AlRu<sub>2</sub>Sc [Fm-3m, #225]
functional: linear response in r2SCAN
electron-phonon coupling parameter λ<sub>el</sub>-ph: 0.58

RbRhTe2 [R-3m], temperature: 300
functional: self-consistent phonons (a learned potential corrected by r2SCAN+rVV10, on DFT's structure as the potential relaxed it when warm)
static ω<sub>min</sub> in the supercell (SCPH, r2SCAN-corrected ML potential, T = 300 K): 29 cm-1
static frequency of the softest cell-doubling mode at room temperature (SCPH, r2SCAN-corrected potential): 29 cm-1
static-limit frequency of the softest q = 0 optical phonon at room temperature from SCPH with a machine-learned force field corrected to r²SCAN: 65 cm-1
static ω of the lowest optical phonon at Γ (if polar, T = 300 K, SCPH, r²SCAN-corrected ML potential): 65 cm-1
lattice anharmonicity σ at room temperature calculated by SCPH with an r2SCAN+rVV10-corrected machine-learning force field: 0.20
SCPH atomic volume at room temperature using an r2SCAN-corrected potential: 29.28 Å³ per atom

NbOIBr [C2]
functional: r2SCAN+rVV10
density: 5.27 g cm⁻³
decomposition energy ΔE<sub>d</sub> (compound minus competing phases): -4 meV atom⁻¹
cohesion energy: 4.76 eV atom⁻¹

cesium iodate [R3m, #160], gap: HSE06, wavelength: 589, thickness: 500
functional: r2SCAN+rVV10 with independent particles and HSE06's gap, where absorption reaches 1 per μm
photon energy at α = 1 × 10⁴ cm⁻¹: 4.12 eV